| compound | symmetry | case | method | remark | result |
|---|---|---|---|---|---|
| Ca3YZr2N6(010) | C2/m | 10.0 Å thick layer | r²SCAN+D3(BJ) | - | density of states within about 0.2 eV of the Fermi level 0.608 states/eV per atom |
| BaIn | Cmcm | - | PET-OMat-S (machine-learned potential) | - | energy of formation -0.43 eV/atom |
| ReAgF6 | R-3 | neutral fluorine self-interstitial (F_i), 32-atom cell, chemical potentials of the pure elements | PBEsol | - | defect formation energy -2.26 eV |
| MgCdZnSe3 | P3m1 | aluminum on the zinc site (AlZn) (site 2 of 2), 1 out of 6 | MS0 | doubtful: the moment doesn't fit the electron count, so bands are partly filled on this k-mesh | calculated widest gap near the Fermi level 1.304 eV; calculated gap between filled and empty levels 0.000 eV |
| Sc4InGa3N8 | P3m1 | neutral nitrogen vacancy defect (VN) (site 3 of 8), supercell of 48 atoms | HSE06 | - | calculated gap between filled and empty levels 0.000 eV |
| CoN | F-43m | - | PBEsol | - | density of states within about 0.4 eV of the Fermi level 0.703 states/eV per atom |
| Sr2CaAg2Al7 | C2/m | neutral strontium vacancy defect (VSr), supercell of 36 atoms | r²SCAN+D4 | - | density of states within about 0.4 eV of the Fermi level 0.396 states/eV per atom |
| LaTaGe(100) | P4/nmm | 4.0 Å thick layer | optB88-vdW | doubtful: it includes the strain energy of another functional's geometry | surface energy 1.67 J/m2 |
| Rh4Ni | I4/m | - | SevenNet-l3i5 (machine-learned potential) | - | bulk modulus 261 GPa |
| Hf2CN | R3m | neutral hafnium vacancy defect (VHf) (next to 3 C and 1 N), 28-atom cell, chemical potentials of the pure elements | optB88-vdW | doubtful: it includes the strain energy of another functional's geometry | defect formation energy 5.51 eV |
| Ti6RhCu(100) | I4/mmm | 4.3 Å thick layer | HISS | - | work function 4.07 eV |
| Pt5Zn2Al | Pbam | - | PET-OMat-S (machine-learned potential) | - | shear modulus (Hill average) 59.71 GPa; Young's modulus (Hill average) 162.0 GPa; Poisson's ratio (Hill average) 0.357; longitudinal speed of sound in a polycrystal 4.121 km/s; transverse speed of sound in a polycrystal 1.944 km/s; elastic Debye temperature 264.8 K |